{"compound": "orthorhombic SnIrCuSe4", "space_group": "Imma", "method": "MACE-MPA-0 (machine-learned potential)", "atomic volume [Å3/atom]": 22.2}
{"compound": "trigonal CrMo2W2N5", "space_group": "P3m1", "system": "P3m1 order with 4% unlike pairs", "method": "GGA-PBEsol", "atomic volume [Å3/atom]": 9.6}